DFT results

Compound  Symmetry  Method  Theoretical band gap [eV]
GaMoTe2Se  R3m  HSE06  1.02
cesium gold hydride (Cs2AuH2)  R-3m  r²SCAN+rVV10  0.00